formula & space group & system & theory & remark & result \\
\hline
hydroxylated (0001) surface of α-Al$_2$O$_3$ at a bridging OH coverage of 15.3 nm⁻² & - & gain peak (mostly the O-H stretch of hydrogen-bonded OH bonded to two Al) in the infrared difference spectrum (after less before, reacting groups only, field normal to the surface, 20 cm-1 line width) of the step O-H* + O-HfCl3* → (O)2HfCl2* + HCl (earlier: HfCl4 binds at O-H and loses Cl as HCl), 1.4 nm² surface cell & r²SCAN+rVV10 & such values missed their lab check in r2SCAN+rVV10; the product may have lower forms & harmonic frequency 3607 cm-1 \\
SiO$_2$(101) (α-cristobalite, 4.9 single silanols/nm²) & - & gain peak (mostly the bend of OH bonded to Si and Sn) in the infrared difference spectrum (after less before, reacting groups only, field normal to the surface, 20 cm-1 line width) of the step Sn-O-H* + HfCl4 → Sn-O-HfCl3* + HCl (earlier: SnCl4 binds at O-H and loses Cl as HCl, then H2O replaces the grafted group's Cl with OH, releasing HCl (three times)), 1.6 nm² surface cell & r²SCAN+rVV10 & such values missed their lab check in r2SCAN+rVV10; the product may have lower forms & harmonic frequency 1138 cm-1 \\
clean Ru(0001) surface & - & band of the Ru-O stretch of O bonded to Mo and Ru (the lower in wavenumber of 2 such; one mode per cell) at the reacting site before the step MoO2Cl* → MoO2* + Cl* (earlier: MoO2Cl2 dissociates at its bond to Cl), 1.0 nm² surface cell & r²SCAN+rVV10 & such values missed their lab check in r2SCAN+rVV10 & harmonic frequency 389 cm-1 \\
β-Si$_3$N$_4$(0001) with 6.0 NH$_2$/nm² and 6.0 NH/nm² & - & band of the antisymmetric N-H stretch of NH2 bonded to Si (one mode per cell) at the reacting site after the step Ru(dmbd)(CO)3 → Ru(dmbd)(CO)2* + CO (dmbd = 2,3-dimethylbutadiene), 1.5 nm² surface cell & PBEsol & such values missed their lab check in r2SCAN+rVV10; the product may have lower forms & harmonic frequency 3478 cm-1 \\
amorphous InGaZnO$_4$ with a surface OH density of 6.9 nm⁻² & - & band of the In-O stretch of O bonded to two Ga and In (mixed with the Ga-O stretch of O bonded to two Ga and In; skeletal bend at Ga bonded to five O; one mode per cell) at the reacting site before the step O-GaMe2* + H2O → O-GaMe(OH)* + CH4 (earlier: GaMe3 binds at O-H and loses Me as CH4), 1.2 nm² surface cell & r²SCAN+rVV10 & such values missed their lab check in r2SCAN+rVV10; one small patch, and a learned potential made the glass & harmonic frequency 672 cm-1; harmonic frequency with H replaced by D 681 cm-1 \\
uncovered GaN(10$\bar{1}$0) & - & band of the rock of CH3 bonded to N (the highest in wavenumber of 3 such; one mode per cell) at the reacting site after the step SiMe3(NMe2) → SiMe3* + NMe2*, 1.0 nm² surface cell & rev-vdW-DF2 & the product may have lower forms & harmonic frequency 1221 cm-1 \\
hafnium(IV) oxide (HfO$_2$) & No. 29 & silicon on the hafnium site paired with titanium on the hafnium site (Si$_\text{Hf}$–Ti$_\text{Hf}$), charge 0, C1 symmetry, local vibrational mode: the only one, mostly of atoms other than the defect's Si & r2SCAN & its lab check passed, but had no case like this; may lie within the host's longitudinal optical band & harmonic vibrational frequency 820 cm-1 \\
Si(100)-(2×1), with one H on each dimer atom & - & band of the symmetric stretch of H bonded to two B (the lower in wavenumber of 2 such; one mode per cell) at the reacting site after the step Si-H* + B2H6 → Si-B2H5* + H2, 1.2 nm² cell & r²SCAN+rVV10 & the product may have lower forms & harmonic frequency 1996 cm-1; harmonic frequency with H replaced by D 1485 cm-1 \\